transition-state theory on HSE06-D3(BJ)//r2SCAN+rVV10 gives the reaction WF6 → WF5* + F* (opening one of the surface's Si-O bonds) on methylated amorphous SiO2 as a model for SiOCH, with 2.8 Si–CH3 nm⁻² and 1.4 OH nm⁻² (1.45 nm² supercell, gas pressure 10 Pa) (remark: r2SCAN+rVV10 missed its lab check on sticking probabilities; one patch of a glass that a learned potential made; the product can fall back, so it assumes a further step that takes 1 s; the slab may have a lower form; with estimated vibrations) a log10 of the net rate per site in s⁻¹ at 150 °C, for this reaction in the absence of competing ones of -15.2, a log10 of the net rate per site in s⁻¹ at 250 °C, for this reaction in the absence of competing ones of -14.9, a log10 of the net rate per site in s⁻¹ at 350 °C, for this reaction in the absence of competing ones of -14.7 and a log10 of the net rate per site in s⁻¹ at 450 °C, for this reaction in the absence of competing ones of -14.5.

transition-state theory on optB88-vdW//r2SCAN+rVV10 gives the reaction [C5H7O2]* + Mo(MeCp)(CO)2(NO) → [C5H7O2]Mo(MeCp)(CO)(NO)* + CO (Mo(MeCp)(CO)2(NO) = dicarbonyl(methylcyclopentadienyl)(nitrosyl)molybdenum) at a full inhibitor layer of acetylacetone (enol) (bound by Hacac + NH2* → C5H7O2* + NH3; 3.4 per nm²), less one molecule per cell, on amorphous Si3N4 with surface densities of 4.3 NH2 and 4.3 NH per nm² (1.16 nm² supercell, gas pressure 10 Pa) (remark: not checked against measurements; an unconfirmed saddle; its edge-sharing tetrahedra may be unusually reactive; one patch of a glass that a learned potential made; the slab has a lower form; with estimated vibrations) a log10 of the net rate per site in s⁻¹ at 150 °C, for this reaction in the absence of competing ones of -9.5, a log10 of the net rate per site in s⁻¹ at 250 °C, for this reaction in the absence of competing ones of -7.9 and a log10 of the net rate per site in s⁻¹ at 350 °C, for this reaction in the absence of competing ones of -6.8.

transition-state theory on optB88-vdW//r2SCAN+rVV10 predicts that the reaction Ru(cymene)(chd) → C16H21Ru* + H* (by C-H scission; Ru(cymene)(chd) = (1,3-cyclohexadiene)(p-cymene)ruthenium) on Ru (0001), bare (1.01 nm² supercell, gas pressure 10 Pa) (remark: r2SCAN+rVV10 missed its lab check on sticking probabilities; a higher saddle may lie on the way; assumes that the H is carried off; crowded by its periodic images; the adsorbed molecule has a nearly broken bond; with estimated vibrations) has a log10 of the net rate per site in s⁻¹ at 150 °C, for this reaction in the absence of competing ones of 2.4, a log10 of the net rate per site in s⁻¹ at 250 °C, for this reaction in the absence of competing ones of 3.9, a log10 of the net rate per site in s⁻¹ at 350 °C, for this reaction in the absence of competing ones of 4.1 and a log10 of the net rate per site in s⁻¹ at 450 °C, for this reaction in the absence of competing ones of 4.0.

transition-state theory on optB88-vdW//r2SCAN+rVV10 predicts that the reaction Mo(CO)6 → Mo(CO)5* + CO* at a full inhibitor layer of 1,3-dimethylimidazol-2-ylidene (bound by IMe → C5H7N2* + ½ H2; 3.4 per nm²) on W (110), bare (1.48 nm² supercell, gas pressure 10 Pa) (remark: not checked against measurements; from a constrained structure, not a true saddle; other bonds change too; the top may be a constrained point on the way into the layer; with estimated vibrations) has a log10 of the net rate per site in s⁻¹ at 150 °C, for this reaction in the absence of competing ones of 4.1, a log10 of the net rate per site in s⁻¹ at 250 °C, for this reaction in the absence of competing ones of 3.5 and a log10 of the net rate per site in s⁻¹ at 350 °C, for this reaction in the absence of competing ones of 3.0.